First-principles data

* V₄MnAl in C2/m, #12: DFT (r2SCAN) E_form -0.1 eV/atom
* Cs₂HfF₆ in P3̄m1, #164: DFT (r2SCAN) E_form -3.7 eV/atom
* Ti₂Ta₃W₂ in C2/m, #12: DFT (r2SCAN) E_form 0.0 eV/atom
* Ru₂Rh in Cm, #8: DFT (r2SCAN) E_form 0.0 eV/atom
* Ca₃(SO₄)₃·2H₂O in C2, #5: DFT (r2SCAN) E_form -2.0 eV/atom
* TlAgZrSe₃ in P2₁/m, #11: r2SCAN+rVV10 E_form -1.0 eV/atom
* Ti₄Ir₂Pt₃ in C2/m, #12: DFT (r2SCAN) E_form -0.9 eV/atom
* Y₈MgNi₂Al in Imm2, #44: DFT (r2SCAN) E_form -0.3 eV/atom